Computed values

compound, symmetry, case, theory, result, measured
Ba3Si2As4, C2/c, -, TASK, "calculated Eg,dir^TASK − Eg,fund^TASK 0.26 eV", -
CsZnP, P6₃/mmc, -, r2SCAN+rVV10, volume 27.7 Å³/atom, -
La3Mg4Si4, Immm, (100) surface, r2SCAN meta-GGA, E_surf 1.09 J/m², -
Tb, P63/mmc, (10-15) surface, r2SCAN+rVV10, electron work function 2.88 eV, "Tb (hcp, P63/mmc): work function = 3.09 eV (photoelectric)"
YCrO4F, C2/m, -, r2SCAN meta-GGA, calculated band gap Eg 2.66 eV, -
Y2ZrN2, Immm, -, r2SCAN meta-GGA, bulk modulus K 132 GPa, -
Gd₅Y₃O₁₂, C2, -, r2SCAN meta-GGA, shear elastic modulus 61 GPa; tensile modulus 161 GPa, -
BaCoO₂, P3₁21, -, r2SCAN meta-GGA, bulk modulus K 91 GPa, -